With ωB97X-D3(BJ), we obtain for the transition state of the gas-phase protolysis Co(acac)2 + HI → Co(acac)I + Hacac (quartet path; Hacac: acetylacetone (enol), acac: acetylacetonate) an absolute value of the imaginary frequency of 30 cm^-1, a Hirshfeld charge of the first reactant fragment of 0.37 e and a net spin population (α − β) on the first reactant moiety of 2.99.
Calculations on an O atom (bonded to 2 In and 2 Zn; 3.39 Å from the defect) at an O vacancy (charge 0; the missing O was bonded to 2 In and 1 Zn; nearest metals In at 1.6 Å, Zn at 1.6 Å, In at 2.1 Å, Zn at 2.9 Å and Zn at 3.2 Å) in In-Zn-O in the amorphous phase (In:Zn at. ratio 1:2) with LAK on r2SCAN geometries (remark: such values missed their lab check; a learned potential made the glass) yield an electric quadrupole coupling constant C_Q of the O-17 nucleus of 1.12 MHz.
With HSE06 on r2SCAN geometries, we obtain for an O atom (bonded to 1 In and 3 Ga at 1.87 to 2.65 Å) in amorphous In-Ga oxide (In:Ga = 1:5) (defect-free, quenched sample 3) (remark: such values missed their lab check; a learned potential made the glass) an electric quadrupole coupling constant C_Q of the O-17 nucleus of 3.01 MHz.
Calculations on the gas-phase dipolar dissociation e⁻ + Pt(CO)3(py) → Pt(CO)3⁻ + py⁺ + e⁻ (py: pyridine) with ωB97M-V//ωB97X-D3(BJ) (remark: not checked against measurements) yield a reaction threshold energy from thermochemistry at 0 K of 8.29 eV.
Calculations on the aqueous conversion of [Pb(C2H7NO)2(H2O)]²⁺ (roughly square pyramidal, singlet, ligand bound by 2 alcohol OH and 2 amine N, protonated at coordinated alcohol O ×2) to [Pb(C2H7NO)2(H2O)2]²⁺ (square pyramidal, singlet, ligand bound by 1 alcohol OH and 2 amine N, protonated at alcohol O and coordinated alcohol O) (balanced by liquid water; ligand, in any protonation state: ethanolamine) with LC-ωPBE-D3(BJ)/SMD//B3LYP-D4 with no outer waters (remark: not checked against measurements) yield a ΔG° at 25 °C of 24.8 kJ mol⁻¹.
Calculations on the reaction (CH3)2NNH2* → N(CH3)2* + NH2* on Mo(110) precovered with 5.3 Br per nm² (1.12 nm² cell) with RPBE//rev-vdW-DF2 (remark: the layer rearranges into a higher form than its reference, and a lower one may exist) yield a transition-state destabilisation relative to the clean surface, both energies referenced to the gas (positive = less stable) of 1.13 eV.
Calculations on the reaction Si-O + HCl → Si-Cl + H-O of one molecule with one Si-O bond in B- and P-doped silica glass with B:P:Si = 3:2:14 (simulated as Si28B6P4O75) (single typical site: bond length 1.61 Å, Si under attack with 4 O neighbors, departing O with 2 Si neighbors and a bond angle of 147°) with r2SCAN+rVV10 (remark: this method missed its lab check on reaction energies; the glass is a bond-switching model) yield a reaction free energy ΔG (T = 25 °C, p = 1 bar for each gas) of 1.75 eV, a reaction free energy ΔG (T = 400 °C, p = 1 bar for each gas) of 2.33 eV and a reaction free energy ΔG (T = 900 °C, p = 1 bar for each gas) of 3.06 eV.
Calculations on the ligand transfer F* + HI → I* + HF, which hands I to a top Sc atom (originally bonded to 5 F) on ScF3(100) slab at its fivefold-coordinated site (surface unit cell of 1.62 nm²) with r2SCAN+rVV10 (remark: the saddle covers only a later part of the step; the saddle may be that of another motion) yield an interatomic I-Sc distance in the activated complex (bond made by the reaction) of 2.90 Å, an interatomic H-F distance in the activated complex (bond made by the reaction) of 0.93 Å, an interatomic H-I distance in the activated complex (bond cleaved by the reaction) of 3.72 Å and a lower limit of the imaginary vibrational frequency at the transition state of 142 cm^-1.
With HSE06, we obtain for rhenium on the gallium site in β-Ga2O3 (on Ga bonded to 6 O at 2.00 Å on average, magnetization 0 μB per cell at charge +4 and 1 μB per cell at charge +3, not the lowest-energy form at charge +4) a generalised configuration coordinate offset ΔQ between the +4 and +3 charge states of 2.78 amu^½ Å and a maximum ionic displacement between the +4 and +3 charge states of 0.22 Å.
Calculations on a Ga atom (neighbours O at 1.87, 1.87 and 1.87 Å; H at 1.53 Å; nearest metal Zn at 3.02 Å; 1.53 Å from the defect) at an O vacancy with one H 4.6 Å away (charge +1; as H on metal; the missing O was bonded to 1 In and 3 Zn; the metals nearest to the vacant site are Zn at 1.9 Å, Zn at 2.3 Å, In at 2.6 Å, Zn at 2.9 Å and Ga at 3.2 Å) in amorphous InGaZnO4 quenched at 270 K/ps with r2SCAN ΔSCF (remark: not checked against measurements; a learned potential made the glass; includes a lasting rearrangement of the glass; without the cell's charged background, about 0.2 eV higher per unit of positive charge) yield a XPS chemical shift ΔE_b of the Ga 2p level relative to its mean in the defect-free film of -0.74 eV.
Calculations on crystalline germanium (Fd-3m) with 3.4×10²⁰ cm⁻³ of cadmium impurities occupying 0.781% of the lattice sites (neutral dopants arranged periodically, fixed undoped r2SCAN cell, without spin-orbit interaction, E_c evaluated at L) with r²SCAN (remark: not checked against measurements) yield a ΔE of the lowest split CBM level (doped minus undoped) of 0.023 eV, a fraction of conduction-band-edge spectral weight in the lowest of the split levels of 74 %, a doping-induced shift of the second-lowest level of the split conduction band edge of 0.104 eV and a spectral weight of the second-lowest level of the split conduction band edge of 18 %.
Calculations on Ni on Ti's site in rutile TiO2 (space group P42/mnm) (charge +2, spin 1, about Cs symmetry, nucleus: O with 3 Ti at 1.88 to 2.13 Å, 2.74 Å from the atom with the most spin) with HSE06 (remark: a lower, rearranged state exists; the ground state is unsure) yield an isotropic hyperfine interaction with the oxygen-17 nucleus of -5.12 MHz, a ¹⁷O anisotropic HFCC A_aniso (A∥ = A_iso + 2A_aniso) of 2.39 MHz, a quadrupolar coupling constant χ of oxygen-17 of -1.79 MHz, a η_Q of 0.86, an atomic spin population (Voronoi partitioning) of 0.050 electrons and a N_s↑ − N_s↓ in the atom's PAW sphere of 0.002 electrons.
With r²SCAN, we obtain for an O atom (neighbours Ga at 1.85 Å (which has 4 O), Ga at 1.90 Å (3 O), Zn at 1.91 Å (3 O); 2.63 Å from the defect) at an O vacancy with one H 3.4 Å away (charge 0; as H on metal; the missing O was bonded to 1 Ga and 3 Zn; the metals nearest to the vacant site are Zn at 1.7 Å, Ga at 1.8 Å, Zn at 2.0 Å, In at 3.2 Å and Ga at 3.5 Å) in a-In–Ga–Zn–O with cation ratio In:Ga:Zn = 3:2:1 (remark: a learned potential made the glass; this form is never the stable one in HSE06) a N_s↑ − N_s↓ in the atom's PAW sphere of 0.005 electrons and a p spin population ρ_p inside the atom's PAW sphere of 0.061 electrons.
With PBE0-D3(BJ)//ωB97X-D3(BJ), we obtain for the gas-phase protolysis SiHCl2F + HF → SiCl2F2 + H2 a Δ_rH(298 K) of -123.0 kJ mol⁻¹.
With B3LYP-D4/C-PCM, we obtain for TS1 for Nb–O cleavage by H3PO4 in the Nb2O5 cluster model NbO(OH)2-ONbO(OH)2 in aqueous solution (3 further explicit waters, etchant at 1 mol/L, a path on which the metal first binds the new group; at this point: Nb-O forms) an absolute value of the imaginary frequency of 82 cm^-1.
With r²SCAN, we obtain for an In atom (bonded to 6 O; 2.68 Å from the defect) at interstitial H (charge +1; as a hydroxyl; nearest metals Ga at 2.3 Å, In at 2.7 Å, In at 2.7 Å, In at 2.9 Å and In at 2.9 Å) in a-In–Ga–Zn–O with cation ratio In:Ga:Zn = 3:1:2 (remark: such values missed their lab check, which had only other elements; a learned potential made the glass; includes a lasting rearrangement of the glass) a nuclear quadrupole interaction constant C_Q(¹¹⁵In) of 203 MHz and an asymmetry parameter η of the electric field gradient tensor of 0.47.
With r²SCAN, we obtain for the 42 In atoms in a-In–Ga–Zn–O with cation ratio In:Ga:Zn = 3:1:1 (defect-free, melt-quenched sample 5) (remark: not checked against measurements; a learned potential made the glass) an average initial-state In 1s binding energy shift of the 19 atoms coordinated by 5 O, relative to the average over all In atoms of 0.07 eV and an average initial-state In 1s binding energy shift of the 21 atoms coordinated by 6 O, relative to the average over all In atoms of -0.06 eV.
Calculations on the NiSi(100) surface (space group Pnma, orthorhombic) (MnP-type structure (b < a < c), 15.3 Å slab relaxed in a 1×1 cell, cleaved between atomic planes 0.73 Å apart, Si-terminated on both sides, outermost Si atom) with r²SCAN (remark: may depend on the slab's thickness) yield an outward displacement from the ideal bulk position of -0.09 Å, a lateral atomic relaxation from the bulk-truncated position of 0.04 Å, a Bader charge of 0.43 e and a minimum Si-Ni distance of 2.277 Å.
Calculations on Sn–O bond cleavage by HF in the tin silicate cluster model SnF3-OSi(OH)3 in aqueous solution (3 additional explicit water molecules, 1 M etchant, pathway in which the metal first binds the incoming group) with PBE0-D3(BJ)/SMD//B3LYP-D4 (remark: this method missed its lab check; the metal has fewer neighbors than in many solids, so may react far more easily than its film; the metal may hold too few waters; ωB97M-V's barriers on metals are below measured ones; forms with a further bridge, which can be much lower, were left out) yield a Gibbs free energy barrier at 25 °C (largest rise from the reactants or any preceding minimum) of 60.4 kJ mol⁻¹ and a log10 of the Eyring rate constant per bond (s⁻¹) at 25 °C and 1 M etchant of 2.2.
With HISS, we obtain for a Ga vacancy near the interface between Al2O3 and As-terminated In0.5Ga0.5As(001) (8.3 Å into the In0.5Ga0.5As from interface 1, the upper As-terminated (001) face of In0.5Ga0.5As against Al2O3, at a site bonded to 4 As, Fermi level at the VBM of In0.5Ga0.5As, against α-Ga) (remark: one site in one model; a hybrid's energy for a metal is a doubtful reference; not checked against measurements) an E_f (q = -3) of 5.81 eV.
With LDA, we obtain for sphalerite-structure AlN:(Zn,Ge) with 8.33 at.% Zn and 8.33 at.% Ge relative to all cations (σ = 0, single SQS configuration, Al40Zn4Ge4N48) (remark: not checked against measurements) a relative energy with respect to the wurtzite phase of 13.1 meV per formula unit.
With PBEsol, we obtain for the band of the Si-N stretch of NH2 bonded to Si (mixed with the motion of the slab's own bonds; 6 modes per cell) at the reacting site before the step N-H* + HfCl4 → N-HfCl3* + HCl on β-phase Si3N4 (10-10) surface with areal densities of 4.5 NH2/nm² and 4.5 NH/nm² (1.3 nm² supercell) an average bond length for the stretching mode of 1.738 Å.
Calculations on the reaction SiHCl3* → SiCl3* + H* on Si-terminated tetragonal WSi2(112) precovered with 8.0 Cl per nm² (1.24 nm² cell) with rev-vdW-DF2 (remark: this method missed its lab check on clean surfaces' barriers; the surface itself rearranges; counts from the reactant's rearranged layer; the top may be too high, as its layer is in a higher form than the reactant's; may include a further rebuilding of the surface; it binds differently on the clean surface) yield a transition-state destabilisation relative to the clean surface, both energies referenced to the gas (positive = less stable) of 2.49 eV.
Calculations on the Y_Hf substitution in amorphous HfO2 and amorphous SiO2 stacked between TiN(001) electrodes with 1.7 more O atoms per nm² (distance 2.6 Å to the electrode's outermost atomic plane, interface 1 with amorphous HfO2, bonds to 1 N + 6 O, 8.6×10¹³ cm⁻²) with HSE06 (remark: one site in one model) yield a ΔN_Bader of the electrode due to the defect (positive for electrons gained) of -0.52 and a net atomic charge of Y from Bader analysis of 2.20 e.
Calculations on Si-C oxidation in Si(OH)F2-CH2SiH3 (SiC or SiCO cluster model) by H2SO5, aqueous (stepwise oxidation mechanism, with 3 additional explicit waters, etchant as a preformed complex at 1 M) with r2SCAN-D4/SMD//B3LYP-D4 (remark: this method missed its lab check; the change with temperature is unreliable) yield a decadic logarithm of the Eyring–Polanyi rate per bond in s⁻¹ at 80 °C with the pre-formed etchant complex at 1 mol dm⁻³ of -1.5 and a decadic logarithm of the Eyring–Polanyi rate per bond in s⁻¹ at 130 °C with the pre-formed etchant complex at 1 mol dm⁻³ of -0.7.
With r²SCAN, we obtain for Mg on C's site next to Sn on C's site in C (space group Fd-3m) (in its lowest form at each charge) a (0/+) level relative to the valence band maximum of 0.46 eV, a pressure coefficient of the (+1/0) charge transition level with respect to the valence band edge of 1 meV/GPa and a pressure coefficient of the energy separation from the (+1/0) level up to the CBM of 4 meV/GPa.
With harmonic transition-state theory on r2SCAN+rVV10//rev-vdW-DF2, we obtain for the reaction CH3OH* → CH3* + OH* on Ru(0001) precovered with 1.9 chd per nm² (1.59 nm² cell, chd: 1,3-cyclohexadiene) (remark: the same calculation in rev-vdW-DF2 missed its lab check on clean surfaces' barriers; a structure isn't fully relaxed) a log10 of the forward rate coefficient in s⁻¹ at 200 °C of 0.6, a log10 of the forward rate coefficient in s⁻¹ at 300 °C of 3.1, a log10 of the forward rate coefficient in s⁻¹ at 400 °C of 4.8, a log10 of the reverse reaction rate per site in s⁻¹ at unit coverages and 300 °C of -7.0 and a log10 of the reactive sticking coefficient at 300 °C, neglecting site blocking by the layer of -7.2.
Calculations on a helium interstitial in Pd (space group Fm-3m, cubic) (lowest-energy site, relative to He gas) with r2SCAN+rVV10 on rescaled r2SCAN geometries (remark: not checked against measurements; run without spin, though r2SCAN would give the crystal moments) yield a heat of solution without zero-point correction of 3.71 eV and a heat of solution with the ZPE correction calculated in r2SCAN of 3.80 eV.
With PBEsol with spin–orbit coupling + Landauer transport, we obtain for Cu at the Σ9 (221)[1-10] symmetric tilt grain boundary in fcc Ir (solute in place of Ir, solute density per area 1.13 nm⁻²) (remark: the same calculation in r2SCAN missed its lab check on pure metals' clean boundaries; may not be converged) a RA_doped − RA_clean of 0.011 fΩ m², a specific resistance (resistance × area) of 0.682 fΩ m², an average electron reflection coefficient of 56.1 % and an area-normalized Landauer conductance of 0.8220 ×10¹⁵ S/m².
With r²SCAN, we obtain for a free-standing 4.71 nm thick (010) film of ZrSi2 (space group Cmcm) (31 atomic layers, both faces Si-terminated and cut 2.14 Å above the next Zr layer) a Fermi-level DOS per atom of 0.272 states/(eV atom).
Calculations on the reaction SiH2Cl2* → SiH2Cl* + Cl* on Si-terminated C54-TiSi2(111) precovered with 5.9 I per nm² (1.36 nm² cell) with rev-vdW-DF2 (remark: this method missed its lab check on clean surfaces' barriers; the surface itself rearranges; the layer rearranges into a lower form than its reference; the layer has a lower arrangement that the search missed; counts from the reactant's rearranged layer; the saddle is mainly another motion than the bond's breaking) yield an E_a from the adsorbed reactant of 1.26 eV.
With PBEsol on r2SCAN+rVV10 geometries, we obtain for WZ Al0.67Sc0.33N(0001) between (0001)-oriented ruthenium plates with no voltage across them (8 cation planes thick, ordered alloy with zigzag chains of the rarer cation, hcp Ru strained to fit the film, abrupt single-domain model, with 1/3 N added for each outermost cation at its top interface, at the bottom electrode) (remark: the same calculation in r2SCAN+rVV10 missed its lab check; includes any change in the interface's bonding) an electron barrier with polarization pointing away from the electrode minus that with it pointing toward the electrode of -0.29 eV.